r2SCAN+rVV10 run on Si₂Cl₆-adsorbed hydroxylated wurtzite ZnO(0001) slab with 5.6 bridging OH/nm², coverage 0.92 per nm², reacted: split into Si2Cl5 (on O) and Cl (on Zn), 1 Si-Cl bond opened (remark: not checked against measurements; the slab has an unscreened polarization field; other products may be lower) finished: reactive adsorption energy from the gas (negative if exothermic) = -3.77 eV
r2SCAN+rVV10 run on F2 adsorbed on bare rutile TiO2(110), coverage 0.87 per nm², reacted: split into 2 × F (on Ti), 1 F-F bond opened (remark: not checked against measurements; depends on the slab's thickness; other products may be lower) finished: reactive adsorption energy from the gas (negative if exothermic) = -3.05 eV
rev-vdW-DF2//r2SCAN+rVV10 run on ZrCp(NMe2)3 adsorbed on Ge(100)-(2×1), with one H on each dimer atom, coverage 0.78 per nm², reacted: ZrC11H24N3 (with H from the surface, on Ge) (remark: not checked against measurements; other products may be lower) finished: reactive adsorption energy from the gas (negative if exothermic) = -0.92 eV
r2SCAN+rVV10 run on Cl₂ on clean AlN(10-10), coverage 1.08 per nm², reacted: split into Cl (on Al) and Cl (on N), 1 Cl-Cl bond opened (remark: not checked against measurements; other products may be lower) finished: reactive adsorption energy from the gas (negative if exothermic) = -3.77 eV